PBEsol ΔSCF on r2SCAN+rVV10 geometries gives an N atom (in a molecule with no bond to the surface; bonded to 2 C and Si; accepting an H bond from O; one of 2 alike) of intact adsorbed SiMe2(NMe2)2 on a-SiO2 functionalized with OH at 4.1 groups/nm² (adsorbate coverage of 0.69 per nm²) (remark: not checked against measurements; one small patch, and a learned potential made the glass; the surface is metastable, as it has a lower form) a core-level N 1s binding-energy shift (relative to N bonded to 2 C and Si in gaseous SiMe2(NMe2)2) of 0.99 eV.
RPBE ΔSCF on r2SCAN+rVV10 geometries predicts that an N atom (in C2H7N, which has no bond to the surface; bonded to H and 2 C) of reacted Sn(NMe2)4 (split into C6H20N3Sn (with H2 from the slab, with no bond to the surface) and C2H7N (with H from the slab, with no bond to the surface)) on TiN(111), with a full layer of O in the places of the next N, and H on one O in three (coverage 1.08 per nm²) (remark: not checked against measurements; an idealized termination; other products may be lower; the hole is probably overscreened in this small cell) has a core-level N 1s binding-energy shift (relative to N bonded to 2 C and Sn in gaseous Sn(NMe2)4, after adding the adsorbate-free surface's work function) of -0.23 eV.
RPBE ΔSCF on r2SCAN+rVV10 geometries gives an N atom (bonded to 2 C and Hf, and to Ru of the surface; one of 3 alike) of intact adsorbed Hf(NEtMe)4 on uncovered (0001) face of ruthenium (adsorbate coverage of 0.63 per nm²) (remark: not checked against measurements) a core-level N 1s binding-energy shift (relative to N bonded to 2 C and Hf in gaseous Hf(NEtMe)4, after adding the adsorbate-free surface's work function) of 0.79 eV.
PBEsol ΔSCF on HSE06 geometries gives an N atom (bonded to 3 Si at 1.74 to 1.78 Å; 2.4 Å from the defect's centre; 5.7 Å into the amorphous Si3N4 from the interface at the metal face (0001) of Al0.25Ga0.75N) at interstitial H (charge -1; 4.9 Å into the amorphous Si3N4 from the interface at the metal face (0001) of Al0.25Ga0.75N) in a stack of Si3N4/Al0.25Ga0.75N system (polar Al0.25Ga0.75N orientations) (remark: atoms' shifts narrowly missed their lab check; one small model of the interface) a core-level N 1s binding-energy shift (relative to the same atom without the defect) of -0.98 eV, an initial-state part of the N 1s shift (relative to the same atom without the defect) of -0.99 eV and a final-state (screening) part of the N 1s shift (relative to the same atom without the defect) of 0.01 eV.
HSE06 ΔSCF on r2SCAN+rVV10 geometries gives an N atom (in C8H25MoN4; bonded to H, 2 C and Mo; donating an H bond to O) of reacted Mo(NMe2)4 (turned into C8H25MoN4 (with H from the slab, on O)) on a-Al2O3 functionalized with OH at 7.2 groups/nm² (adsorbate coverage of 0.90 per nm²) (remark: not checked against measurements; one small patch, and a learned potential made the glass; the surface is metastable, as it has a lower form; other products may be lower) a core-level N 1s binding-energy shift (relative to N bonded to 2 C and Mo in gaseous Mo(NMe2)4) of 1.91 eV.
r2SCAN ΔSCF on r2SCAN+rVV10 geometries gives an N atom (in C2H6N; bonded to 2 C, and to 2 Mo of the surface) of the adsorbed product of the step Hf(NMe2)4 → Hf(NMe2)3* + NMe2* on uncovered (110) face of molybdenum (adsorbate coverage of 0.89 per nm²) (remark: not checked against measurements; the product may have lower forms) a core-level N 1s binding-energy shift (relative to N bonded to 2 C and Hf in gaseous Hf(NMe2)4, after adding the adsorbate-free surface's work function) of 0.15 eV, an initial-state part of the N 1s shift (relative to N bonded to 2 C and Hf in gaseous Hf(NMe2)4, after adding the adsorbate-free surface's work function) of 2.54 eV and a final-state (screening) part of the N 1s shift (relative to N bonded to 2 C and Hf in gaseous Hf(NMe2)4, after adding the adsorbate-free surface's work function) of -2.39 eV.
PBEsol ΔSCF on r2SCAN geometries predicts that boron-site silicon adjacent to the nitrogen vacancy in zincblende BN (charge -2, atom: N with 3 B at 1.52 to 1.53 Å and 1 Si at 2.04 Å, 2.0 Å from the defect) (remark: such values missed their lab check) has a core-level N 1s binding-energy shift (relative to the perfect crystal) of -2.36 eV.
r2SCAN ΔSCF predicts that carbon-site boron adjacent to carbon-site nitrogen in 4H-SiC (4H polytype, charge 0, on the C site with 4 Si at 1.89 Å and the C site with 4 Si at 1.88 to 1.90 Å, atom: N with 4 Si at 1.88 to 1.95 Å, part of the defect) (remark: such values missed their lab check) has a core-level N 1s binding-energy shift (relative to N on C's site at charge +1) of -0.52 eV, an initial-state part of the N 1s shift (relative to N on C's site at charge +1) of -0.51 eV and a final-state (screening) part of the N 1s shift (relative to N on C's site at charge +1) of -0.01 eV.